Calculated properties

Compound & Space group & Case & Functional & Remark & Result \\
\hline
D022 TaAl3 & I4/mmm & +2% uniaxial strain along [110] & DFT (PBEsol) & - & density of states N(E) averaged over approximately E$_{F}$ ± 0.2 eV 0.162 states/eV per atom; mean Fermi velocity ⟨v$_{F}$⟩ 3.410 10⁵ m/s; energy difference ΔE with respect to the unstrained lattice 5.629 meV atom⁻¹; tension-positive uniaxial stress 5.624 GPa \\
Mo$_{5}$Ag & P2/m & +2% axial strain in the [001] direction & DFT (PBE) & - & calculated band gap 0.0 eV \\
LaScNb$_{2}$O$_{8}$ & C2 & - & DFT-LDA & - & CBM effective mass 1.35 m0 \\
KNaFeF$_{4}$ & I4mm & +1% axial strain in the [001] direction & SevenNet-l3i5+D3(BJ) (machine-learned potential) & - & energy difference ΔE with respect to the unstrained lattice 0.329 meV atom⁻¹; tension-positive uniaxial stress 0.685 GPa \\
ScLuO3 & P-3m1 & - & MACE-MPA-0 (machine-learned potential) & without LO-TO splitting & ω$_{max}$(Γ) 583 1/cm \\
LaCu$_{2}$ & P6/mmm & external pressure of 4.5 GPa & DFT (PBEsol) & - & relative volume change -5.776 % \\
InBAsP & Pmn21 & -2.4% biaxial strain in the (001) plane, other dimensions held & DFT (PBEsol) & - & energy difference ΔE with respect to the unstrained lattice 15.03 meV atom⁻¹; mean in-plane stress (negative in compression) -5.566 GPa \\
WSSe & - & sheet & HSEsol & - & calculated E$_{g}$ (direct) 2.385 eV \\
rutile-type iridium oxide & - & - & DFT (PBE) & - & density of states N(E) averaged over approximately E$_{F}$ ± 0.2 eV 0.482 states/eV per atom \\
YIn$_{2}$GaO$_{6}$ & R3 & - & DFT (PBE) & - & mean atomic volume 13 Å3/atom \\
YSc$_{2}$Ga$_{2}$N$_{5}$ & R-3m & - & DFT (PBEsol) & - & theoretical density 5.837 g/cm3; average nearest-neighbor distance ⟨d$_{NN}$⟩ 2.208 Å; lattice parameter a 3.184 Å; unit-cell parameter c 37.75 Å; average distance from the Ga site to its 6 nearest neighbors 2.179 Å \\
Cu$_{8}$SbAs$_{3}$ & Amm2 & - & PET-OMAD-S (machine-learned potential) & - & mean atomic volume 14 Å3/atom \\